DFT results

## Y4RhIr3 (#123)
r2SCAN results
cohesive energy with spin-orbit coupling: 5.95 eV/atom

## C7H3NO5W (#14)
r²SCAN+rVV10 results
cohesive energy with spin-orbit coupling: 5.65 eV/atom

## Rb2PtF6 (rubidium hexafluoroplatinate(IV)) (#164)
r2SCAN results
cohesive energy with spin-orbit coupling: 3.73 eV/atom

## ZrNiIrAl (F-43m)
r2SCAN results
cohesive energy with spin-orbit coupling: 5.84 eV/atom

## β-La2WO6 (P212121)
r2SCAN results
cohesive energy with spin-orbit coupling: 6.86 eV/atom

## Na3TaF8 (sodium octafluorotantalate) (#15)
r2SCAN results
cohesive energy with spin-orbit coupling: 4.82 eV/atom

## Li2MgW2O8 (P-1)
r2SCAN results
cohesive energy with spin-orbit coupling: 5.82 eV/atom

## HfV(PO4)3 (#161)
r2SCAN results
cohesive energy with spin-orbit coupling: 5.88 eV/atom

## CaPtF5 (C2/c)
r2SCAN results
cohesive energy with spin-orbit coupling: 4.24 eV/atom

## K5TaO4Cl2 (#38)
r2SCAN results
cohesive energy with spin-orbit coupling: 4.47 eV/atom

## C20H12O5W (#2)
r²SCAN+rVV10 results
cohesive energy with spin-orbit coupling: 5.50 eV/atom

## RbKPt2O4 (#38)
r2SCAN results
cohesive energy with spin-orbit coupling: 3.96 eV/atom

## HfZr2TiO (#123)
r2SCAN results
cohesive energy with spin-orbit coupling: 6.10 eV/atom

## LaTaS4 (I41/amd)
r²SCAN+rVV10 results
cohesive energy with spin-orbit coupling: 5.67 eV/atom

## LiPt(SO4)2 (#12)
r2SCAN results
cohesive energy with spin-orbit coupling: 4.24 eV/atom

## Rb3WH7 (#42)
r2SCAN results
cohesive energy with spin-orbit coupling: 2.56 eV/atom

## C30H44P2PtS2 (#2)
r²SCAN+rVV10 results
cohesive energy with spin-orbit coupling: 4.53 eV/atom

## K3Na2OsO6 (#12)
r2SCAN results
cohesive energy with spin-orbit coupling: 4.03 eV/atom

## C14H12Cl3N5Os (C2/c)
r²SCAN+rVV10 results
cohesive energy with spin-orbit coupling: 4.98 eV/atom

## C12H9ClN4Pt (#15)
r²SCAN+rVV10 results
cohesive energy with spin-orbit coupling: 5.14 eV/atom

## Ca3TaN3 (Cmcm)
r2SCAN results
cohesive energy with spin-orbit coupling: 5.27 eV/atom

## K5AlW6O22 (#5)
r2SCAN results
cohesive energy with spin-orbit coupling: 5.84 eV/atom

## RbKOsCl6 (#149)
r²SCAN+rVV10 results
cohesive energy with spin-orbit coupling: 3.36 eV/atom

## Ca2TaN3 (#64)
r2SCAN results
cohesive energy with spin-orbit coupling: 5.71 eV/atom